Computed values

Pt11Al5 in P2/m, Pd substituting for Pt (site 1 of 7), 1 in 22
functional: r2SCAN
lattice constant a: 5.466 Å
lattice constant b: 3.915 Å
lattice constant c: 10.94 Å
mean distance from the doped site to its 12 nearest neighbours: 2.751 Å
change in volume per atom: -0.085 %